Simulation summary

Within DFT (r2SCAN), ScGaO3 (space group P63cm) is found to have a density of 4.97 g/cm^3, an energy relative to competing phases of -1 meV atom⁻¹ and a cohesive energy of 6.05 eV atom⁻¹.

Within hybrid DFT (HSE06), In2Ga3As3S3 (space group No. 25) is found to have a calculated min. direct gap of 1.63 eV, a calculated electronic band gap Eg with SOC included of 1.60 eV, a density of 4.55 g/cm^3 and an energy relative to competing phases of 27 meV atom⁻¹.